Compound  Space group  System  Theory  Remark  Result
α-AuTi  -  [110]–[001] shear strain: +1.12%  HSE06 hybrid DFT  -  average DOS within approximately ±0.2 eV of the Fermi level 0.395 states/eV per atom; average Fermi velocity 5.558 10⁵ m/s; strain energy per atom 0.614 meV atom⁻¹; shearing stress 1.108 GPa
Ba₂IrO₄ (barium iridium oxide)  I4/mmm, tetragonal  -1.5% uniaxial deformation along [110]  r2SCAN meta-GGA  -  average DOS within approximately ±0.2 eV of the Fermi level 0.495 states/eV per atom; strain energy per atom 1.941 meV atom⁻¹; axial stress under uniaxial loading (tensile positive) -2.728 GPa
HfZrAuZn intermetallic  P4mm, tetragonal  -  HSE06 hybrid DFT  -  average DOS within approximately ±0.2 eV of the Fermi level 0.687 states/eV per atom; average Fermi velocity 2.864 10⁵ m/s
Pd₂La₂GeAs  P6̄m2, hexagonal  1 GPa  HSEsol+SOC  -  average DOS within approximately ±0.2 eV of the Fermi level 0.465 states/eV per atom
YAuInGa₄ intermetallic  P4/mmm, tetragonal  -  HSE03+SOC  doubtful: differences from other cells or methods may come from unequal k-meshes, smearings or other settings  average DOS within approximately ±0.2 eV of the Fermi level 0.329 states/eV per atom
IrAgCuGa intermetallic  F4̄3m, cubic  -  optB88-vdW  -  average DOS within approximately ±0.2 eV of the Fermi level 0.374 states/eV per atom; average Fermi velocity 7.383 10⁵ m/s
Ni₃Ge (nickel germanide)  I4/mmm, tetragonal  -  BLYP  -  average DOS within approximately ±0.2 eV of the Fermi level 0.613 states/eV per atom; average Fermi velocity 3.964 10⁵ m/s
NiCu2Al3  Cmmm  -  SCAN  -  average DOS within approximately ±0.2 eV of the Fermi level 0.202 states/eV per atom
Si₅C₃  R3m, rhombohedral  -  GFN1-xTB (tight binding)  -  average DOS within approximately ±0.2 eV of the Fermi level 0.134 states/eV per atom
NiPt₃ intermetallic  Pm3̄m, cubic  at the lattice parameters of TaPt₃  r2SCAN-L  -  average DOS within approximately ±0.2 eV of the Fermi level 1.682 states/eV per atom; average Fermi velocity 2.628 10⁵ m/s; maximum local spin moment 0.982 μ_B
Ag4Al  Immm  -  WC  -  average DOS within approximately ±0.2 eV of the Fermi level 0.250 states/eV per atom
Ge3Si2C  I-4m2  at 2.5 GPa  DFT (PBEsol)  -  average DOS within approximately ±0.2 eV of the Fermi level 0.055 states/eV per atom
LaMnSi3  I4mm  -  HSE12s  -  average DOS within approximately ±0.2 eV of the Fermi level 0.297 states/eV per atom; second-order elastic constant C11 218.8 GPa; second-order elastic constant C12 49.00 GPa; second-order elastic constant C13 61.37 GPa; second-order elastic constant C33 180.7 GPa; second-order elastic constant C44 -62.86 GPa
Ba₂PtAu intermetallic  Amm2, orthorhombic  1.5 GPa  HSE06 hybrid DFT  -  average DOS within approximately ±0.2 eV of the Fermi level 0.490 states/eV per atom; average Fermi velocity 5.511 10⁵ m/s
AlAu  Cm  -  r2SCAN+SOC  -  average DOS within approximately ±0.2 eV of the Fermi level 0.260 states/eV per atom
LaFeNiSi₂ (lanthanum iron nickel silicide)  I4̄m2, tetragonal  -  r2SCAN meta-GGA  -  average DOS within approximately ±0.2 eV of the Fermi level 0.629 states/eV per atom
L12 Rh₃Ta  -  -  r2SCAN+SOC  -  average DOS within approximately ±0.2 eV of the Fermi level 0.492 states/eV per atom; average Fermi velocity 5.525 10⁵ m/s
ScPdCuGe₂ (scandium palladium copper germanide)  I4̄m2, tetragonal  -  HISS  -  average DOS within approximately ±0.2 eV of the Fermi level 0.256 states/eV per atom
TiNbVW  F-43m  at 6 GPa  AM05  -  average DOS within approximately ±0.2 eV of the Fermi level 1.569 states/eV per atom; average Fermi velocity 4.051 10⁵ m/s
IrNi intermetallic  P4/mmm, tetragonal  -  WC  -  average DOS within approximately ±0.2 eV of the Fermi level 1.116 states/eV per atom; average Fermi velocity 4.029 10⁵ m/s
ZrNbAlC (zirconium niobium aluminum carbide)  P6̄m2, hexagonal  -  WC  -  average DOS within approximately ±0.2 eV of the Fermi level 0.385 states/eV per atom
TiNi₂Si₂ (titanium nickel silicide)  I4/mmm, tetragonal  10 GPa  PBEsol+SOC  -  average DOS within approximately ±0.2 eV of the Fermi level 0.734 states/eV per atom
CoSi  P63/mmc  -  LAK  -  average DOS within approximately ±0.2 eV of the Fermi level 0.499 states/eV per atom; average Fermi velocity 5.560 10⁵ m/s
MnPd₈ intermetallic  I4/mmm, tetragonal  -  r2SCAN+rVV10  -  average DOS within approximately ±0.2 eV of the Fermi level 0.875 states/eV per atom; spin polarization ratio near the Fermi energy -25.73 %; maximum local spin moment 4.240 μ_B
CaCu₂Zn₂ intermetallic  I4/mmm, tetragonal  -  DFT-LDA  -  average DOS within approximately ±0.2 eV of the Fermi level 0.444 states/eV per atom
Ge₃C  R3m, rhombohedral  -2.25% uniaxial deformation along [112̄0]  DFT (PBEsol)  doubtful: the average over energy may be far from the value at the Fermi level itself, and can even change the other way  average DOS within approximately ±0.2 eV of the Fermi level 0.190 states/eV per atom
Y₃Ge₂ (yttrium germanide)  R3̄m, rhombohedral  -  r2SCAN+rVV10  -  average DOS within approximately ±0.2 eV of the Fermi level 0.988 states/eV per atom
CoPdNi4  P3m1  +1.2% uniaxial strain along [11-20]  SCAN+rVV10  -  average DOS within approximately ±0.2 eV of the Fermi level 0.896 states/eV per atom; spin polarization ratio near the Fermi energy -65.29 %; maximum local spin moment 1.990 μ_B
ZnAg₂GeTe₄  I4̄2m, tetragonal  -  r2SCAN meta-GGA  -  average DOS within approximately ±0.2 eV of the Fermi level 0.057 states/eV per atom
Zr₃MnO (zirconium manganese oxide)  Pm3̄m, cubic  -2% uniaxial deformation along [110]  r2SCAN+rVV10  -  average DOS within approximately ±0.2 eV of the Fermi level 0.707 states/eV per atom; spin polarization ratio near the Fermi energy -30.92 %; maximum local spin moment 4.069 μ_B; strain energy per atom 3.396 meV atom⁻¹; axial stress under uniaxial loading (tensile positive) -3.095 GPa
W₅MoSi₂ (tungsten molybdenum silicide)  P4̄m2, tetragonal  at the lattice parameters of V₅MoSi₂  HSE12s+SOC  -  average DOS within approximately ±0.2 eV of the Fermi level 0.287 states/eV per atom
LaZn2Ge2  C2/m  -  vdW-DF-cx  -  average DOS within approximately ±0.2 eV of the Fermi level 0.389 states/eV per atom; polarization-averaged intraband plasma energy 5.269 eV; direction-averaged ρλ 13.42 10⁻¹⁶ Ω m²